Formula; Space group; System; Method; Computed min. direct gap [eV]; experiment
CdSn2O5; Cmcm; -4.5% biaxial strain parallel to (001), zero out-of-plane strain; PBE0; 3.459; -
anatase titanium(IV) oxide; -; initial structure: anatase; PBEsol0; 4.677; smallest direct gap 3.5 eV (anatase)
Al3P2As; Cc; -; DFT (PBEsol); 1.563; -
beta-trigermanium tetranitride; -; +2% biaxial strain parallel to (0001), zero out-of-plane strain; r2SCAN+D3(BJ); 2.208; -
TiSiO4; Cmmm; -; GW (G0W0 from PBE); 2.789; -
CdZn2S2Se; I-4m2; uniaxial strain ε = -1% along [100]; AM05; 1.260; -
zinc-blende GaAs; F-43m; +2.25% shear strain between [110] and [001]; PBE0@PBE; 1.683; unstrained GaAs (zincblende, F-43m): band gap 1.4 eV
4H-carborundum; P63mc; +0.75% (0001) biaxial strain; HSE06@PBE; 4.421; unstrained SiC (3C, F-43m): smallest direct gap 6.0 eV (298 K)